formula; space group; case; method; result
NiSe4; P21/c, #14; -; r²SCAN+rVV10; D(E_F) 0.50 per eV per atom
RbLiHgBr4; P21/m, #11; -; r²SCAN; r2SCAN E_g w/o SOC 2.60 eV
MnRuRhSb; F-43m, #216; -; r²SCAN; "absorptive part of the interband relative permittivity at 0.5 eV 15; absorptive part of the interband relative permittivity at 0.75 eV 19; absorptive part of the interband relative permittivity at 1 eV 14; absorptive part of the interband relative permittivity at 1.25 eV 15; absorptive part of the interband relative permittivity at 1.5 eV 16; absorptive part of the interband relative permittivity at 2 eV 16"
Zr2FePdSb2; I-42d; 57Fe Mössbauer spectrum; r²SCAN; "Fe isomer shift relative to α-Fe 0.20 mm/s; Fe Mössbauer ΔE_Q 0.07 mm/s; main component V_zz of the EFG tensor at Fe 0.44 ×10²¹ V/m²; η of the EFG at Fe 0.00"
Bi2Cu2InO4Te2; I4/mmm, #139; -; r²SCAN+rVV10; "reflectance (λ = 450 nm) 31 %; reflectance (λ = 550 nm) 25 %; reflectance (λ = 633 nm) 22 %; reflectance (λ = 650 nm) 22 %"
Rb2PaW3O12; R-3m, #166; -; r²SCAN; "absorptive part of the interband relative permittivity at 0.5 eV 0.33; absorptive part of the interband relative permittivity at 0.75 eV 0.10; absorptive part of the interband relative permittivity at 1 eV 0.12; absorptive part of the interband relative permittivity at 1.25 eV 0.14; absorptive part of the interband relative permittivity at 1.5 eV 0.18; absorptive part of the interband relative permittivity at 2 eV 0.06"
ScFePd6; P4/mmm, #123; -; r²SCAN; "absorptive part of the interband relative permittivity at 3 eV 18; absorptive part of the interband relative permittivity at 5 eV 6.6"
LaGdIn6; P4/mmm, #123; -; r²SCAN; "closest Gd–In contact distance 3.28 Å; nearest-neighbour In–In distance 3.28 Å; closest La–In contact distance 3.33 Å"
TlCuMnTeSe2; P21/m; -; r²SCAN; "Tl-6s N(E_F) per eV per Tl atom 0.056; Tl-6p N(E_F) per eV per Tl atom 0.10; Cu-3d N(E_F) per eV per Cu atom 0.31; Mn-3d N(E_F) per eV per Mn atom 0.24; Te-5s N(E_F) per eV per Te atom 0.012; Te-5p N(E_F) per eV per Te atom 0.48"
LaMg2Zn; Cmcm, #63; -; r²SCAN; "volume-normalised absorption cross-section of a small spherical particle in water over 400–700 nm 20 μm²/μm³; volume-normalised absorption cross-section of a small spherical particle in water over 700–1350 nm 3.6 μm²/μm³"
Ti3Zn; Pm-3n, #223; -; r²SCAN; magnetic moment 0.0 μB per atom
Mn2FeGeC; C2/m, #12; -; r²SCAN; V/N 12 Å³/atom
Au2Bi3; C2/c, #15; -; r²SCAN+rVV10; "mean Bader charge on gold atoms -0.62 e; mean Bader charge on bismuth atoms 0.41 e"
Tb3Zn11; Immm; -; r²SCAN; "Tb-5d N(E_F) per eV per Tb atom 1.05; Zn-3d N(E_F) per eV per Zn atom 0.010"
GdYbCd2; Fm-3m, #225; -; r²SCAN; "absorptive part of the interband relative permittivity at 0.5 eV 86; absorptive part of the interband relative permittivity at 0.75 eV 36; absorptive part of the interband relative permittivity at 1 eV 29; absorptive part of the interband relative permittivity at 1.25 eV 19; absorptive part of the interband relative permittivity at 1.5 eV 16; absorptive part of the interband relative permittivity at 2 eV 15"
La2CuAu3Ga4; P-4m2, #115; -; r²SCAN; "volume-normalised absorption cross-section of a small spherical particle in water over 400–700 nm 23 μm²/μm³; volume-normalised absorption cross-section of a small spherical particle in water over 700–1350 nm 5.8 μm²/μm³"